compound; symmetry; system; functional; remark; Debye temperature Θ_D from the average sound velocity [K]; observed
Sn3Si2C; I-4m2, #119; -; LDA; -; 332.8; -
Ni; Fm-3m; -; PBE; -; 484.5; Debye temperature 440 K (calorimetric, fit at T near theta/2)
LiSbS2; R-3m, #166; -; PBEsol; -; 332.9; -
In2AlAs3; P3m1; -; PBEsol; -; 272.1; -
InScN2; Pna21; -; PET-MAD-S 1.6 (machine-learned potential); -; 411.3; -
AgCuS; Cmcm, #63; -; LDA; doubtful: it relaxed to a cell whose proportions differ from the given one's by over 8%; 208.7; -
PtPb2; I4/mmm, #139; -; PBE+D3(BJ); -; 105.5; -
HfNbCN; P4/mmm; on the lattice of TiNbCN; PBEsol; -; 697.6; -